Calculated properties

According to transition-state theory on r2SCAN+rVV10 (no better than guessing on published processes), the initial uptake of MoO2Cl2 after the inhibitor (dimethylamino)trimethylsilane (100 Pa; a full layer wherever it stays) on bare Mo(110) versus amorphous InGaZnO4 with 6.9 OH per nm² (precursor at 10 Pa) (remark: this method missed its lab check on sticking probabilities; first steps on ideal surfaces, not a film's selectivity; one patch of a glass that a learned potential made; the slab has a lower form; this approach missed its lab check on selectivity; uptake on InGaZnO4 may be too low; uptake on Mo(110) may be too high) has a log10 of the uptake rate ratio of Mo(110) to InGaZnO4 at 250 °C of 23.9 and a log10 of the uptake rate ratio of Mo(110) to InGaZnO4 at 400 °C of 19.9.